DFT results

reaction Zr(Cp)* + H* → Zr* + CpH* on Al-terminated D023-ZrAl3(110) by optB88-vdW//rev-vdW-DF2 (remark: this method puts whole depositions too far uphill) => reaction energy (each species adsorbed separately) 2.15 eV
Zr (101̄0) in P6₃/mmc, slab t = 16.9 Å, (1×1) relaxed, layer spacing at cut d = 1.87 Å, Zr site 0.88 Å below top atom by DFT (r2SCAN) (remark: r2SCAN probably overstates the clean faces' magnetism) => outward displacement from the bulk site -0.06 Å, lateral displacement from the bulk site 0.00 Å, shortest Zr-Zr distance 3.152 Å, atomic magnetic moment 0.12 μB
initially bare β-Si3N4(10-10), then modified (2 N replaced by 3 O: 3.0 per nm²), recoil ejection of Si from the surface, kick along the outward normal to the Si atom, which has 2 Si-N and 2 Si-O bonds to the surface and lies 0.88 Å below the highest atom, 1.32 nm² cell at 0 K by DFT (r2SCAN) (remark: not checked against measurements) => frozen-atom removal energy (to take neutral Si far away with every atom frozen) 17.02 eV
antipolar o-Hf₀.₅Zr₀.₅O₂ (Pbca) with 6.25% Ca cation substitution compensated by 3.12% vacancies on the O sublattice, coherent with the (001) plane of the polar phase at -2% biaxial strain, in its own most stable orientation, one SQS supercell (Hf₁₅Zr₁₅Ca₂O₆₂) by DFT (r2SCAN) (remark: not checked against measurements) => energy relative to the polar Pca21 film -45.3 meV per formula unit